First-principles data

SrMgLaIn (space group F-43m), neutral La-on-Mg antisite defect (La(Mg)), 32-atom cell, μ_i = μ_i(pure element)
functional: MACE-MPA-0 (machine-learned potential)
formation energy: 0.89 eV

ordered Ti2Ga0.5Al0.5N (space group P-6m2), neutral Ti vacancy (V(Ti)) (site 1 of 2), 32-atom cell, μ_i = μ_i(pure element)
functional: TM
remark: doubtful: it includes the strain energy of another functional's geometry
formation energy: 3.90 eV

Sr2Rh4GeSb3 (space group P-4m2), neutral Rh-on-Sb antisite defect (Rh(Sb)) (4-fold site), 30-atom cell, μ_i = μ_i(pure element)
functional: DFT-r2SCAN
formation energy: 1.18 eV

LiCa2RuO6 (space group P21/c), neutral Li vacancy (V(Li)), 40-atom cell, μ_i = μ_i(pure element)
functional: PET-OMat-S (machine-learned potential)
formation energy: 4.13 eV